Simulation summary

AgBi4F13 (No. 82); r²SCAN; electrons per atom (filled shells, Ag 4d) 9.9; band centre from the valence band top (filled shells, Ag 4d) -0.29 eV; electrons per atom (filled shells, Bi 6s) 1.9; band centre from the valence band top (filled shells, Bi 6s) -8.06 eV; electrons per atom (filled shells, Bi 6p) 1.0; band centre from the valence band top (filled shells, Bi 6p) -4.89 eV
Pt2AuAl (No. 123); r²SCAN; plasma frequency 7.14 eV; rms Fermi velocity 11.3 ×10⁵ m/s; resistivity times mean free path 11.1 ×10⁻¹⁶ Ω m²; lowest plasma frequency 6.64 eV; highest plasma frequency 8.06 eV; resistivity times mean free path along best axis 8.48 ×10⁻¹⁶ Ω m²
MnNiPtZn (No. 119); r²SCAN; mean interband ε2 from 800 to 2500 nm 45
Zr4GeC2S (No. 187); r²SCAN; volume 16 Å³/atom
Ni6GeTe2 (No. 107); r²SCAN; log moment slope with log volume 11.0; hydrostatic bulk modulus 121 GPa
Y2IrIn (No. 123); r²SCAN; plasma frequency 4.61 eV; rms Fermi velocity 6.44 ×10⁵ m/s; resistivity times mean free path 16.2 ×10⁻¹⁶ Ω m²; lowest plasma frequency 3.93 eV; highest plasma frequency 4.91 eV; resistivity times mean free path along best axis 13.8 ×10⁻¹⁶ Ω m²
Zr2NiIr (No. 31); r²SCAN; volume 18 Å³/atom
Ca2Pd2AgAu5 (No. 127); r²SCAN; mean Bader charge (Ca) 1.44 e; mean Bader charge (Pd) -0.34 e; mean Bader charge (Ag) 0.11 e; mean Bader charge (Au) -0.46 e